First-principles data

Hf2ZrTiN4 (space group R-3m, rhombohedral); PET-MAD-S 1.6 (machine-learned potential) (remark: without LO-TO splitting); highest optical phonon frequency at Γ: 547 1/cm
MoPt6Ni5 (space group Immm, orthorhombic); DFT-PBEsol (remark: without LO-TO splitting); highest optical phonon frequency at Γ: 248 1/cm
NiTaO4 (space group I4_1md, tetragonal); DFT-PBEsol (remark: without LO-TO splitting); highest optical phonon frequency at Γ: 829 1/cm
Nb3Pd2 (space group I4/mmm, tetragonal); SevenNet-l3i5 (machine-learned potential) (remark: without LO-TO splitting); highest optical phonon frequency at Γ: 210 1/cm
Zr2Ag4Zn3 (space group Fmmm); SevenNet-l3i5 (machine-learned potential) (remark: without LO-TO splitting); highest optical phonon frequency at Γ: 254 1/cm
AuBi2Sb (space group R-3m); DFT-PBEsol (remark: without LO-TO splitting); highest optical phonon frequency at Γ: 114 1/cm
In2GaP2As (space group P-3m1, trigonal); DFT-PBEsol (remark: without LO-TO splitting); highest optical phonon frequency at Γ: 240 1/cm
CoPdNi2 (space group P3m1, trigonal); MACE-MPA-0 (machine-learned potential) (remark: without LO-TO splitting); highest optical phonon frequency at Γ: 267 1/cm
Co2PdNi3 (space group C2/m, monoclinic); EAM (force field) (remark: without LO-TO splitting); highest optical phonon frequency at Γ: 293 1/cm
VMo (space group P4/nmm, tetragonal); MACE-MPA-0 (machine-learned potential) (remark: without LO-TO splitting); highest optical phonon frequency at Γ: 309 1/cm
CuAl2Se3I (space group Cm, monoclinic); PET-OMat-S+D3(BJ) (machine-learned potential) (remark: without LO-TO splitting); highest optical phonon frequency at Γ: 387 1/cm
Ta4VMo (space group P4/mmm, tetragonal); PET-MAD-S 1.6 (machine-learned potential) (remark: without LO-TO splitting); highest optical phonon frequency at Γ: 225 1/cm
Ba2GeO2S2 (space group P2_1/m, monoclinic); MACE-MPA-0+D3(BJ) (machine-learned potential) (remark: without LO-TO splitting); highest optical phonon frequency at Γ: 667 1/cm
BaTiV2O8 (space group P-3m1, trigonal); DFT-PBEsol (remark: without LO-TO splitting); highest optical phonon frequency at Γ: 972 1/cm
Sc5GeS5 (space group C2/m, monoclinic); DFT-PBEsol (remark: without LO-TO splitting); highest optical phonon frequency at Γ: 320 1/cm
TaRu2Ge (space group I4/mmm, tetragonal); PET-OMAD-S (machine-learned potential) (remark: without LO-TO splitting); highest optical phonon frequency at Γ: 226 1/cm